Simulation summary

According to r2SCAN+rVV10, ZnSn2MgO4 (space group P4mm, tetragonal) has a hole effective mass (harmonic mean over directions) of 0.643 m₀.